Calculated properties

With r2SCAN+rVV10, we obtain for the reaction Hacac → acac* + H* (by O-H scission; Hacac = acetylacetone (enol)) on clean (0001) facet of Co (0.84 nm² supercell) a Bader net atomic charge of the reacting Co at the saddle point of 0.17 e, a Bader net atomic charge of the reacting O at the saddle point of -1.08 e and a Bader net atomic charge of the reacting H at the saddle point of 0.10 e.